First-principles data

gas-phase dissociative ionization e⁻ + BH2(OiPr) → BH2 + OiPr⁺ (rearranged) + 2 e⁻; CCSD(T)//ωB97X-D3(BJ) (remark: not checked against measurements); thermochemical threshold energy at 0 K 11.77 eV
bare GaN(10-10) slab, etch step CH2F2(g) → CH2F (on 1 N) + F (on 1 Ga) (CH2F2 breaking its C-F bond), simulation box with 0.99 nm² in-plane area; r2SCAN+rVV10 (remark: not checked against measurements); adsorption energy before reaction (negative if bound) -0.72 eV; reaction energy (from the separated reactants to the product) -2.71 eV